According to DFT (PBEsol), TaNbO5 (space group Pm) (remark: doubtful) has an effective mass of electrons of 0.56 m_0. At the SevenNet-0 (machine-learned potential) level, ordered CuIn0.5Ga0.5O2 (space group P-3m1) shows a formation energy from the elements of -1.22 eV/atom. According to DFT-LDA, LuYTa2O8 (space group C2) (remark: doubtful: it includes the strain energy of another functional's geometry) has a formation energy from the elements of -3.65 eV/atom. At the PBE+D3 level, elpasolite Cs2LiLaI6 (remark: doubtful: it includes the strain energy of another functional's geometry) shows a formation energy from the elements of -1.81 eV/atom. At the PET-OMat-S (machine-learned potential) level, Si8C5Ge3 (space group Cm) (uniaxial strain ε = +1.2% along [001]) shows a cell volume per atom of 14.0 Å³ per atom. According to MACE-MPA-0 (machine-learned potential), MnFePtNi (space group Pmmm) has a Voigt–Reuss–Hill shear modulus of 89.67 GPa and a VRH-averaged elastic modulus E of 231.2 GPa. At the DFT-LDA level, MgZn2PSb (space group P4mm) shows a cell volume per atom of 20.7 Å³ per atom. At the DFT (PBE) level, KLaSn2O6 (space group I-42m) (remark: doubtful) shows a directional harmonic mean hole mass ⟨1/mh*⟩⁻¹ of 1.389 m_0. According to EAM (force field), TaMo (space group R-3m) (+4.5% (0001) biaxial strain) has a cell volume per atom of 17.6 Å³ per atom. At the DFT (PBEsol) level, VNiSi (space group F-43m) (+3.38% shear deformation between [001] and [110]) shows a computed energy band gap of 0.00 eV. At the PET-MAD-S 1.6 (machine-learned potential) level, CuPt-ordered GaP0.5As0.5 shows a cell volume per atom of 21.5 Å³ per atom. At the DFT (PBE) level, ordered Rh2Sb0.5As0.5 (space group R-3m) shows a D(E) averaged from about 0.2 eV below to about 0.2 eV above EF of 0.397 states/eV per atom. According to Stillinger-Weber (force field), CdZn5Te6 (space group P3m1) has a C44 of 17.55 GPa. At the DFT (PBEsol) level, ScNbC2 (space group R-3m) (+1% (0001) biaxial strain) shows an ε⊥ (normal to the (0001) plane) of -0.621 %. At the DFT-LDA level, wurtzite AlAs (space group P63mc) (keeping the GaAs lattice) shows a C33 of 160.4 GPa, a C44 of 31.92 GPa, a Hill-averaged Poisson ratio of 0.287, a polycrystalline longitudinal sound velocity of 5.884 km/s, a vt (polycrystal) of 3.214 km/s and a θD from the mean sound velocity of 381.0 K. Experimentally, unstrained AlAs (F-43m) has a Poisson's ratio of 0.27, a longitudinal speed of sound of 5.7 km/s (approximate, derived from GaAs/AlAs superlattice line frequencies with elastic model, along growth axis, Raman folded acoustic phonons) and a Debye temperature of 416 K (single crystal). At the DFT-LDA level, CuAu-ordered In0.5Ga0.5Sb (space group P-4m2) (uniaxial strain ε = +1.6% along [100]) shows a computed energy band gap of 0.00 eV. In experiments on unstrained In0.5Ga0.5Sb (alloy, F-43m), the band gap is 0.43 eV. At the GLLB-SC level, ordered Hf0.25Zr0.5Ti0.25O2 (space group Pm) (uniaxial strain ε = +3.6% along [100]) shows a directional harmonic mean hole mass ⟨1/mh*⟩⁻¹ of 3.513 m_0. At the RPBE level, BeCd3S3Se (space group R3m) shows a formation energy from the elements of -0.58 eV/atom. At the CHGNet 0.3.0 (machine-learned potential) level, CoNi2Al3 (space group P4/mmm) (+1% (001) biaxial strain) shows an elastic strain energy of 0.946 meV per atom and a ⟨σ∥⟩ (tension positive) of 1.201 GPa. At the revPBE level, Mn4Pd2AlBi (space group Cm) (remark: not the ground state) shows a cell volume per atom of 16.9 Å³ per atom. According to DFT-LDA, MoMn3O8 (space group P2/m) (remark: doubtful: it includes the strain energy of another functional's geometry) has a formation energy from the elements of -2.09 eV/atom. At the HSE06@PBE level, CsAsF6 (space group R-3) (keeping the CsSbF6 lattice) shows a computed minimum direct energy gap of 8.134 eV. At the DFT (PBE) level, ilmenite CdSnO3 (space group R-3) (remark: doubtful: it includes the strain energy of another functional's geometry) shows a ΔE relative to R3m of -229.7 meV per atom. At the optB88-vdW level, RuBr3 (space group P63/mcm) (+1.2% (0001) biaxial strain) shows a computed energy band gap of 0.00 eV.